DFT results

At the r²SCAN level, CaCSbF [Pm] shows a ρ of 4.20 g/cc, a decomposition energy (negative if stable) of 75 meV/atom and a density of states at the Fermi level of 0.12 per eV per atom.
At the r²SCAN level, orthorhombic Mg-Pd compound MgPd2 [Pnma, No. 62] shows a ρ of 8.59 g/cc, a decomposition energy (negative if stable) of -12 meV/atom, an atomization energy per atom of 3.89 eV/atom and a density of states at the Fermi level of 0.20 per eV per atom.
According to r²SCAN, rhombohedral calcium vanadium oxide CaVO2 [R-3m, No. 166] has a ρ of 4.46 g/cc, a decomposition energy (negative if stable) of 36 meV/atom and an atomization energy per atom of 5.83 eV/atom.
According to r²SCAN, orthorhombic yttrium iron cobalt germanide Y2Fe3CoGe4 [C222, No. 21] has a ρ of 6.98 g/cc, an atomization energy per atom of 4.71 eV/atom and a density of states at the Fermi level of 0.323 per eV per atom.
According to r2SCAN+rVV10, GeWTe3 [P1] has a ρ of 7.78 g/cc, a decomposition energy (negative if stable) of 28 meV/atom, an atomization energy per atom of 4.06 eV/atom and a density of states at the Fermi level of 0.11 per eV per atom.
At the r²SCAN level, trigonal gallium nitride Ga3N2 [P3m1, No. 156] shows a ρ of 6.10 g/cc, a decomposition energy (negative if stable) of 86 meV/atom, an atomization energy per atom of 4.06 eV/atom and a density of states at the Fermi level of 0.05 per eV per atom.
According to r2SCAN+rVV10, Ni2P2O6·10H2O [Cm] has a ρ of 2.41 g/cc, a decomposition energy (negative if stable) of 60 meV/atom and an atomization energy per atom of 3.98 eV/atom.
At the r²SCAN level, trigonal iron sulfide FeS [P321, No. 150] shows a ρ of 4.87 g/cc, a decomposition energy (negative if stable) of 59 meV/atom and an atomization energy per atom of 4.30 eV/atom. Measurements on FeS (phase not stated) find a density of 4740 kg/m³, or 4.74 g/cm³ (293 K) and a cohesive energy of 792 kJ/mol (heats of formation).
At the r2SCAN+rVV10 level, orthorhombic GeTaSe4 [Cmc21, No. 36] shows a ρ of 6.88 g/cc, a decomposition energy (negative if stable) of 77 meV/atom and an atomization energy per atom of 4.41 eV/atom.
According to r2SCAN+rVV10, rhombohedral lutetium yttrium copper germanide LuY5Cu6Ge6 [R3, No. 146] (no spin) has a ρ of 7.15 g/cc, an atomization energy per atom of 4.96 eV/atom and a density of states at the Fermi level of 0.172 per eV per atom.
According to r²SCAN, tetragonal thorium cobalt silicide ThCo2Si2 [I4/mmm, No. 139] has a ρ of 8.62 g/cc, a decomposition energy (negative if stable) of -103 meV/atom, an atomization energy per atom of 5.69 eV/atom and a density of states at the Fermi level of 0.52 per eV per atom.
At the revTPSS level, orthorhombic tungsten iron cobalt phosphide WFe2CoP2 [Pmn21, No. 31] shows a ρ of 10.28 g/cc and a density of states at the Fermi level of 0.73 per eV per atom.
At the r2SCAN+U level, monoclinic barium nickel oxide Ba3Ni2O5 [C2, No. 5] shows a ρ of 5.73 g/cc and a decomposition energy (negative if stable) of 96 meV/atom.
At the r²SCAN level, monoclinic nickel titanium niobium nitride NiTi2NbN5 [Cm, No. 8] shows a ρ of 5.20 g/cc, a decomposition energy (negative if stable) of 110 meV/atom and an atomization energy per atom of 6.03 eV/atom.
At the r²SCAN level, monoclinic RbNaCoMnSe3 [C2, No. 5] shows a ρ of 3.73 g/cc, a decomposition energy (negative if stable) of 40 meV/atom and an atomization energy per atom of 3.44 eV/atom.
According to r²SCAN, orthorhombic copper gold germanide Cu2AuGe [Pmma, No. 51] has a ρ of 10.39 g/cc, a decomposition energy (negative if stable) of 40 meV/atom, an atomization energy per atom of 3.77 eV/atom and a density of states at the Fermi level of 0.24 per eV per atom.
At the r2SCAN+U level, monoclinic Li4Cr3Nb2V3O16 [Cm, No. 8] shows a ρ of 4.50 g/cc and a decomposition energy (negative if stable) of 6 meV/atom.
At the r²SCAN level, Fe4Ni2Pt [Cmmm] shows a ρ of 10.49 g/cc, a decomposition energy (negative if stable) of 24 meV/atom and a density of states at the Fermi level of 0.72 per eV per atom.
According to r²SCAN, cubic rubidium magnesium silicide Rb6MgSi8 [Pa-3, No. 205] has a ρ of 2.26 g/cc, a decomposition energy (negative if stable) of 18 meV/atom and an atomization energy per atom of 3.01 eV/atom.
At the r²SCAN level, tetragonal barium molybdenum silver phosphide BaMoAgP3 [P4/mmm, No. 123] shows a ρ of 5.72 g/cc, a decomposition energy (negative if stable) of 220 meV/atom, an atomization energy per atom of 3.97 eV/atom and a density of states at the Fermi level of 0.45 per eV per atom.
At the r2SCAN+rVV10 level, monoclinic Ge3MoSe6 [P2/c, No. 13] shows a ρ of 5.80 g/cc, a decomposition energy (negative if stable) of 141 meV/atom, an atomization energy per atom of 3.71 eV/atom and a density of states at the Fermi level of 0.19 per eV per atom.
At the r2SCAN+U level, orthorhombic hafnium vanadium oxide HfV2O5 [Cmc21, No. 36] shows a ρ of 6.06 g/cc and a decomposition energy (negative if stable) of 54 meV/atom.
At the r2SCAN+U level, monoclinic nickel gallium oxide Ni2Ga2O5 [Cm, No. 8] shows a ρ of 6.17 g/cc and a decomposition energy (negative if stable) of 102 meV/atom.
According to r²SCAN, rhombohedral Al2Sb3F15 [R3, No. 146] has a ρ of 3.95 g/cc, a decomposition energy (negative if stable) of 64 meV/atom and an atomization energy per atom of 4.37 eV/atom.